Computed values

Crystal	Symmetry	Case	Method	Remark	Result
MoSi2	I4/mmm	free-standing 0.95 nm diameter [110] nanowire, 24 atoms per repeat, as Mo8Si16, 300 K, current along the wire	r2SCAN meta-GGA	not checked against measurements; partly reconstructed from the ideal cut; magnetic here, unlike the bulk, perhaps spuriously; functionals differ widely on its moments; another spin state competes; the k-mesh may miscount a channel	conductance in the ballistic limit 3.61 G₀; Sharvin conductance per unit area 0.395 ×10¹⁵ S/m²; conductance per unit cross section relative to bulk in the ballistic limit 3.51; (σ/τ)/(σ/τ)_bulk at equal constant τ 1.56; ratio of majority-spin to total ballistic conductance 51 %
cubic ruthenium aluminide	#221	isolated [111] wire in vacuum, 0.57 nm in diameter,, 10 atoms/cell, cell formula Al5Ru5, 300 K, I ∥ wire axis	PBEsol on rescaled r2SCAN geometries	not checked against measurements	ballistic conductance at E − EF = -0.2 eV 2.21 G₀; ballistic conductance at E − EF = -0.1 eV 2.29 G₀; ballistic conductance at E − EF = +0.1 eV 1.80 G₀; ballistic conductance at E − EF = +0.2 eV 3.17 G₀